We ran PBEsol on HSE06 geometries on interstitial Cu in alpha-quartz SiO2 (P3221) (charge +2, spin 1/2, about C1 symmetry, nucleus: Si with 4 O at 1.57 to 1.69 Å, 2.76 Å from the atom with the most spin, the higher in isotropic coupling's size of 2 such) (remark: the isotropic part lacks core polarization) and found that its isotropic hyperfine interaction with the ²⁹Si nucleus is 5.31 MHz and its axial component b of the ²⁹Si hyperfine tensor (A∥ = a + 2b) is -0.40 MHz.